Computed values

[rev-vdW-DF2] elementary step SiCl2F2* → SiCl2F* + F* at the Co/Si-terminated (110) surface of CoSi2 (remark: DFT didn't follow the whole path): Si–F distance in the transition state, breaking bond = 1.78 Å, imaginary frequency of the transition state (magnitude, rigid slab) = 57 cm^-1, net Bader charge of the adsorbate at the transition state = -0.67 e, ZPE correction to the forward barrier = -0.05 eV